{"compound": "C_i near SiO2 on polar-face 4H-SiC (model 3)", "system": "4.8 Å into the amorphous SiO2 from interface 1, the Si face, (0001), of 4H-SiC against SiO2, bonded to 1 O + 1 Si at charge +2, bonded to 1 O + 2 Si at charge -2", "method": "DFT (r2SCAN)", "remark": "one site in one model; one charge is only metastable; includes a wider rearrangement of the stack; the defect moves or rebonds away from this site; its depth differs with its charge; the same calculation in HSE06 missed its lab check", "thermodynamic charge-state transition energy (+1/0) measured from the valence band top of 4H-SiC [eV]": -0.41, "thermodynamic charge-state transition energy (0/-1) measured from the valence band top of 4H-SiC [eV]": 2.91}